Calculations on the Cr interstitial in cubic boron monoarsenide (neutral charge state) with PBEsol (partly with r2SCAN force constants) + T-matrix (remark: not checked against measurements; from a small supercell, whose images affect the defect strongly) yield a lowest resonant phonon-scattering frequency (sharp or broad, from the scattering phase shifts) of 3.8 THz.